Simulation summary

With ωB97M-V/SMD//B3LYP-D4, we obtain for the aqueous cleavage of the Si-O bond of Si(OH)2-O in the ring Si(OH)2O(SiH2O)3 (a cluster model of SiO2) by HF2⁻ (plus 3 explicit H2O, etchant conc. 1 M, proceeding associatively) (remark: this method missed its lab check; the change with temperature is unreliable) an effective activation Gibbs energy at 80 °C (maximum rise above the lowest preceding minimum, reactants included) of 49.9 kJ mol⁻¹ and a log10(k_Eyring/s⁻¹) per bond at 80 °C with 1 mol/L etchant of 5.5.